Computed values

K2O2Zn [No. 72]
functional: r2SCAN meta-GGA
density-of-states mass of conduction electrons: 0.39 m_e
300 K effective density of conduction-band states N_C: 6.1e+18 per cm³
energy separation to the next conduction band: 3.25 eV
effective mass of holes: 5.3 m_e
m_h* (DOS): 7.7 m_e
VB effective density of states at 300 K: 5.3e+20 per cm³

Br6Cs2Ru [No. 139]
functional: r2SCAN+rVV10
density-of-states mass of conduction electrons: 12 m_e
300 K effective density of conduction-band states N_C: 1e+21 per cm³
gap to the next-higher conduction band in the same spin channel: 0.00 eV
effective mass of holes: 3.3 m_e
m_h* (DOS): 4.0 m_e
VB effective density of states at 300 K: 2e+20 per cm³

Bi2Cr2Ga2O9 [No. 55]
functional: r2SCAN+U
density-of-states mass of conduction electrons: 0.69 m_e
300 K effective density of conduction-band states N_C: 1.4e+19 per cm³
gap to the next-higher conduction band in the same spin channel: 0.51 eV
effective mass of holes: 3.5 m_e
m_h* (DOS): 5.9 m_e
VB effective density of states at 300 K: 3.6e+20 per cm³

Fr2H4Pd [No. 136]
functional: r2SCAN+rVV10
density-of-states mass of conduction electrons: 2.1 m_e
300 K effective density of conduction-band states N_C: 7.4e+19 per cm³
energy separation to the next conduction band: 0.16 eV
effective mass of holes: 8.4 m_e
m_h* (DOS): 11 m_e
VB effective density of states at 300 K: 9.3e+20 per cm³

MgNb2O6 [No. 14]
functional: r2SCAN meta-GGA
density-of-states mass of conduction electrons: 4.3 m_e
300 K effective density of conduction-band states N_C: 2.2e+20 per cm³
energy separation to the next conduction band: 0.00 eV
effective mass of holes: 5.0 m_e
m_h* (DOS): 10 m_e
VB effective density of states at 300 K: 8.3e+20 per cm³

Ni3PtSe6Tl2 [No. 164]
functional: r2SCAN meta-GGA
density-of-states mass of conduction electrons: 0.76 m_e
300 K effective density of conduction-band states N_C: 1.7e+19 per cm³
energy separation to the next conduction band: 0.89 eV
effective mass of holes: 0.61 m_e
m_h* (DOS): 2.2 m_e
VB effective density of states at 300 K: 8.1e+19 per cm³

KScSe4Si [No. 11]
functional: r2SCAN+rVV10
density-of-states mass of conduction electrons: 1.9 m_e
300 K effective density of conduction-band states N_C: 6.4e+19 per cm³
energy separation to the next conduction band: 0.22 eV
effective mass of holes: 0.95 m_e
m_h* (DOS): 2.5 m_e
VB effective density of states at 300 K: 1e+20 per cm³

CoIrLaO6 [No. 149]
functional: r2SCAN+U
density-of-states mass of conduction electrons: 6.7 m_e
300 K effective density of conduction-band states N_C: 4.4e+20 per cm³
gap to the next-higher conduction band in the same spin channel: 0.15 eV
effective mass of holes: 11 m_e
m_h* (DOS): 14 m_e
VB effective density of states at 300 K: 1.3e+21 per cm³

CeNpO8Y2 [No. 47]
functional: r2SCAN meta-GGA
density-of-states mass of conduction electrons: 4.3 m_e
300 K effective density of conduction-band states N_C: 2.2e+20 per cm³
gap to the next-higher conduction band in the same spin channel: 0.04 eV
energy offset to the CBM of the other spin channel: 0.51 eV
effective mass of holes: 9.6 m_e
m_h* (DOS): 6.5 m_e

C10H9NO3 [No. 2]
functional: r2SCAN+rVV10
density-of-states mass of conduction electrons: 6.1 m_e
300 K effective density of conduction-band states N_C: 3.8e+20 per cm³
energy separation to the next conduction band: 0.08 eV
effective mass of holes: 7.9 m_e
m_h* (DOS): 9.0 m_e
VB effective density of states at 300 K: 6.7e+20 per cm³

NaFeO2 [Pna21]
functional: r2SCAN+U
density-of-states mass of conduction electrons: 12 m_e
300 K effective density of conduction-band states N_C: 1e+21 per cm³
gap to the next-higher conduction band in the same spin channel: 0.00 eV
effective mass of holes: 5.3 m_e
m_h* (DOS): 8.6 m_e
VB effective density of states at 300 K: 6.3e+20 per cm³

LiNSr2Te [No. 123]
functional: r2SCAN meta-GGA
density-of-states mass of conduction electrons: 0.26 m_e
300 K effective density of conduction-band states N_C: 3.4e+18 per cm³
energy separation to the next conduction band: 1.01 eV
effective mass of holes: 0.85 m_e
m_h* (DOS): 3.6 m_e
VB effective density of states at 300 K: 1.7e+20 per cm³

CeO8Th3 [No. 221]
functional: r2SCAN meta-GGA
density-of-states mass of conduction electrons: 20 m_e
300 K effective density of conduction-band states N_C: 2.2e+21 per cm³
energy separation to the next conduction band: 0.00 eV
effective mass of holes: 1.4 m_e
m_h* (DOS): 5.6 m_e
VB effective density of states at 300 K: 3.3e+20 per cm³

F2IKO2 [No. 29]
functional: r2SCAN meta-GGA
density-of-states mass of conduction electrons: 2.5 m_e
300 K effective density of conduction-band states N_C: 9.8e+19 per cm³
energy separation to the next conduction band: 0.00 eV
effective mass of holes: 5.1 m_e
m_h* (DOS): 12 m_e
VB effective density of states at 300 K: 1e+21 per cm³

K2S3Sn [No. 2]
functional: r2SCAN+rVV10
density-of-states mass of conduction electrons: 0.48 m_e
300 K effective density of conduction-band states N_C: 8.3e+18 per cm³
energy separation to the next conduction band: 0.42 eV
effective mass of holes: 3.3 m_e
m_h* (DOS): 7.2 m_e
VB effective density of states at 300 K: 4.8e+20 per cm³

HfRu2Si [No. 225]
functional: r2SCAN meta-GGA
density-of-states mass of conduction electrons: 3.4 m_e
300 K effective density of conduction-band states N_C: 1.6e+20 per cm³
energy separation to the next conduction band: 0.00 eV
effective mass of holes: 0.15 m_e
m_h* (DOS): 0.38 m_e
VB effective density of states at 300 K: 5.9e+18 per cm³

Ag2Cl2ITl [No. 11]
functional: r2SCAN+rVV10
density-of-states mass of conduction electrons: 0.60 m_e
300 K effective density of conduction-band states N_C: 1.2e+19 per cm³
energy separation to the next conduction band: 1.16 eV
effective mass of holes: 2.6 m_e
m_h* (DOS): 3.3 m_e
VB effective density of states at 300 K: 1.5e+20 per cm³

CsFe2I8Na [No. 147]
functional: r2SCAN+U+rVV10
density-of-states mass of conduction electrons: 13 m_e
300 K effective density of conduction-band states N_C: 1.1e+21 per cm³
gap to the next-higher conduction band in the same spin channel: 0.00 eV
effective mass of holes: 4.2 m_e
m_h* (DOS): 5.1 m_e
VB effective density of states at 300 K: 2.9e+20 per cm³

GdScO2 [R-3m]
functional: r2SCAN meta-GGA
density-of-states mass of conduction electrons: 6.0 m_e
300 K effective density of conduction-band states N_C: 3.7e+20 per cm³
gap to the next-higher conduction band in the same spin channel: 0.10 eV
effective mass of holes: 1.3 m_e
m_h* (DOS): 3.3 m_e
VB effective density of states at 300 K: 1.5e+20 per cm³

2H-GdI2
functional: r2SCAN+rVV10
density-of-states mass of conduction electrons: 28 m_e
300 K effective density of conduction-band states N_C: 3.6e+21 per cm³
gap to the next-higher conduction band in the same spin channel: 0.01 eV
effective mass of holes: 1.1 m_e
m_h* (DOS): 1.1 m_e
VB effective density of states at 300 K: 3e+19 per cm³

Ba3P2 [No. 164]
functional: r2SCAN+rVV10
density-of-states mass of conduction electrons: 0.64 m_e
300 K effective density of conduction-band states N_C: 1.3e+19 per cm³
energy separation to the next conduction band: 1.68 eV
effective mass of holes: 0.62 m_e
m_h* (DOS): 0.78 m_e
VB effective density of states at 300 K: 1.7e+19 per cm³

Ce2LiS4Tl [No. 63]
functional: r2SCAN+rVV10
density-of-states mass of conduction electrons: 2.0 m_e
300 K effective density of conduction-band states N_C: 7.4e+19 per cm³
gap to the next-higher conduction band in the same spin channel: 0.00 eV
m_h* (DOS): 24 m_e
VB effective density of states at 300 K: 3e+21 per cm³
spacing between the uppermost valence band and the next one of like spin: 0.00 eV

CrO3V [No. 1]
functional: r2SCAN+U
density-of-states mass of conduction electrons: 3.9 m_e
300 K effective density of conduction-band states N_C: 2e+20 per cm³
gap to the next-higher conduction band in the same spin channel: 0.29 eV
effective mass of holes: 5.8 m_e
m_h* (DOS): 4.6 m_e
VB effective density of states at 300 K: 2.5e+20 per cm³

Hg2NiO6Te [No. 148]
functional: r2SCAN+U
density-of-states mass of conduction electrons: 0.20 m_e
300 K effective density of conduction-band states N_C: 2.2e+18 per cm³
gap to the next-higher conduction band in the same spin channel: 2.35 eV
effective mass of holes: 2.2 m_e
m_h* (DOS): 2.8 m_e
VB effective density of states at 300 K: 1.2e+20 per cm³

Ba2MgNpO6 [No. 225]
functional: r2SCAN meta-GGA
density-of-states mass of conduction electrons: 24 m_e
300 K effective density of conduction-band states N_C: 3e+21 per cm³
gap to the next-higher conduction band in the same spin channel: 0.00 eV
m_h* (DOS): 35 m_e
VB effective density of states at 300 K: 5.2e+21 per cm³
spacing between the uppermost valence band and the next one of like spin: 0.57 eV

CdGeLa2O6 [No. 148]
functional: r2SCAN meta-GGA
density-of-states mass of conduction electrons: 0.55 m_e
300 K effective density of conduction-band states N_C: 1e+19 per cm³
energy separation to the next conduction band: 0.85 eV
effective mass of holes: 2.7 m_e
m_h* (DOS): 11 m_e
VB effective density of states at 300 K: 9e+20 per cm³

C8H9F8N4NiSb [No. 129]
functional: r2SCAN+rVV10
density-of-states mass of conduction electrons: 4.7 m_e
300 K effective density of conduction-band states N_C: 2.6e+20 per cm³
gap to the next-higher conduction band in the same spin channel: 0.00 eV
effective mass of holes: 22 m_e
m_h* (DOS): 16 m_e
VB effective density of states at 300 K: 1.5e+21 per cm³

AsPSe4 [No. 15]
functional: r2SCAN+rVV10
density-of-states mass of conduction electrons: 2.2 m_e
300 K effective density of conduction-band states N_C: 8e+19 per cm³
energy separation to the next conduction band: 0.10 eV
effective mass of holes: 0.65 m_e
m_h* (DOS): 1.1 m_e
VB effective density of states at 300 K: 2.9e+19 per cm³

Ag2MnS4Sn [No. 121]
functional: r2SCAN meta-GGA
density-of-states mass of conduction electrons: 0.24 m_e
300 K effective density of conduction-band states N_C: 3e+18 per cm³
gap to the next-higher conduction band in the same spin channel: 1.31 eV
effective mass of holes: 1.7 m_e
m_h* (DOS): 2.7 m_e
VB effective density of states at 300 K: 1.1e+20 per cm³

CrLa2LiO6 [No. 2]
functional: r2SCAN+U
density-of-states mass of conduction electrons: 7.4 m_e
300 K effective density of conduction-band states N_C: 5.1e+20 per cm³
gap to the next-higher conduction band in the same spin channel: 0.20 eV
energy offset to the CBM of the other spin channel: 0.87 eV
effective mass of holes: 19 m_e
m_h* (DOS): 11 m_e

Mn3Nb2O9Zn [No. 158]
functional: r2SCAN+U
density-of-states mass of conduction electrons: 0.51 m_e
300 K effective density of conduction-band states N_C: 9.3e+18 per cm³
gap to the next-higher conduction band in the same spin channel: 0.14 eV
energy offset to the CBM of the other spin channel: 0.16 eV
effective mass of holes: 3.9 m_e
m_h* (DOS): 3.9 m_e

Ag2DyTbTe4 [No. 35]
functional: r2SCAN+rVV10
density-of-states mass of conduction electrons: 0.71 m_e
300 K effective density of conduction-band states N_C: 1.5e+19 per cm³
energy separation to the next conduction band: 0.05 eV
effective mass of holes: 0.44 m_e
m_h* (DOS): 0.43 m_e
VB effective density of states at 300 K: 7.1e+18 per cm³